{"compound": "gas-phase reaction MoO2Cl2(NH2Me) → MoO2Cl2 + MeNH2", "method": "ωB97M-V//PBE0-D3(BJ)", "remark": "this method missed its lab check", "BDE at 298 K [kJ/mol]": 85.1, "ΔG (298 K, 1 bar) [kJ/mol]": 35, "ΔG (500 K, 1 bar) [kJ/mol]": 1, "ΔG (700 K, 1 bar) [kJ/mol]": -33}
{"compound": "gas-phase reaction ZnCl(NSi2H6) → ZnCl + NSi2H6", "system": "NSi2H6: disilylamido", "method": "r2SCAN-D4//PBE0-D3(BJ)", "remark": "not checked against measurements", "BDE at 298 K [kJ/mol]": 353.9}
{"compound": "the gas-phase reaction Nb(O)Me3 → Nb(O)Me2 + Me", "method": "ωB97M-V//PBE0-D3(BJ)", "remark": "not checked against measurements; a structure keeps a stray imaginary mode", "BDE at 298 K [kJ/mol]": 302.7, "ΔG (298 K, 1 bar) [kJ/mol]": 259, "ΔG (500 K, 1 bar) [kJ/mol]": 227, "ΔG (700 K, 1 bar) [kJ/mol]": 195}
{"compound": "gas-phase reaction NiCl2(tmeda) → NiCl2 + tmeda", "system": "tmeda: tetramethylethylenediamine", "method": "ωB97M(2)//PBE0-D3(BJ)", "remark": "not checked against measurements", "BDE at 298 K [kJ/mol]": 241.2}
{"compound": "gas-phase reaction GaCl(NMe2)2 → Ga(NMe2)2 + Cl", "method": "ωB97M(2)//PBE0-D3(BJ)", "remark": "not checked against measurements", "BDE at 298 K [kJ/mol]": 444.1}
{"compound": "gas-phase reaction WF6 → WF5 + F", "method": "CCSD(T)//PBE0-D3(BJ)", "BDE at 298 K [kJ/mol]": 492.6}
{"compound": "gas-phase reaction InCl3(PH3) → InCl3 + PH3", "method": "ωB97M-V//PBE0-D3(BJ)", "remark": "this method missed its lab check", "BDE at 298 K [kJ/mol]": 65.1, "ΔG (298 K, 1 bar) [kJ/mol]": 26, "ΔG (500 K, 1 bar) [kJ/mol]": -2, "ΔG (700 K, 1 bar) [kJ/mol]": -30}
{"compound": "gas-phase reaction MoCl2 → MoCl + Cl", "method": "PBE0-D3(BJ)", "BDE at 298 K [kJ/mol]": 380.4, "reaction entropy at 298 K and 1 bar [J/(mol K)]": 110}